| compound | symmetry | functional | result |
|---|---|---|---|
| SrMgIn | #62 | r2SCAN | shear modulus 18.9 GPa; Young's modulus 47.8 GPa; Poisson ratio 0.26; density 4.11 g/cm³; hydrostatic bulk modulus 33.1 GPa; universal anisotropy index 0.53 |
| Cs7Fe4S8 | #9 | r2SCAN+rVV10 | gap slope with pressure 21.4 meV/GPa; calculated gap slope with log volume -0.47 eV; calculated least direct gap slope with log volume 0.64 eV; log moment slope with log volume 0.10; hydrostatic bulk modulus 22.1 GPa |
| CeAuAsO | P4/nmm | r2SCAN | formation energy -1.84 eV per atom |
| Zr4ReZn3 | #123 | r2SCAN | states at Fermi level with spin-orbit coupling 0.40 per eV per atom |
| CaY4S6 | Cmcm | r2SCAN | states at the Fermi level per eV per atom of its element (Ca 3d) 0.062; states at the Fermi level per eV per atom of its element (Y 4d) 0.63; states at the Fermi level per eV per atom of its element (S 3p) 0.058 |
| Am4O4S3 | #38 | HSE06 | calculated least direct gap 1.71 eV |
| C12H12AlCl2N | P21 | r2SCAN+rVV10 | elastic constant (C44) 6.5 GPa; elastic constant (C55) 6.2 GPa; elastic constant (C66) 10.0 GPa; elastic constant (C15) -0.2 GPa; elastic constant (C25) 0.2 GPa; elastic constant (C35) -2.6 GPa |
| CaWB3 | #11 | r2SCAN | shear modulus 149 GPa; Young's modulus 354 GPa; Poisson ratio 0.19; density 7.44 g/cm³; hydrostatic bulk modulus 188 GPa; universal anisotropy index 0.36 |
| CsCoVF6 | P-1 | r2SCAN+U shifted to the HSE06 gap | onset of direct absorption at 1 per μm 4.16 eV; calculated onset above band gap 0.58 eV; onset of direct absorption at 10 per μm 7.02 eV; direct absorption at 589 nm 0.00 per μm; efficiency of an ideal solar cell 0.5 μm thick by direct absorption 0.1 % |
| PrNi4B | #191 | r2SCAN | reflectance (450 nm) 55 %; reflectance (550 nm) 61 %; reflectance (633 nm) 63 %; reflectance (650 nm) 63 % |
| Ca4Mg3Au | #123 | r2SCAN | permittivity at 633 nm (ε1) -6.6; permittivity at 633 nm (ε2) 7.4 |
| FrCaPS4 | #11 | r2SCAN+rVV10 | distance to the next valence band 0.11 eV |
| Er5S7 | #12 | r2SCAN | unscreened plasma energy of free electrons 2.25 eV; least unscreened plasma energy over polarisations 0.98 eV; lowest plasmon 1.27 eV; width of clear window above plasmon 0.18 eV; sunlight absorbed by an opaque piece 77 %; daylight through a 10 nm film 87 % |
| Ba2FeO3F | #129 | r2SCAN+U | formation energy -2.86 eV per atom |
| InIrO4 | P2/c | r2SCAN | states at Fermi level with spin-orbit coupling 0.31 per eV per atom |
| Ag5Au3 | #65 | r2SCAN | states at the Fermi level 0.24 per eV per atom |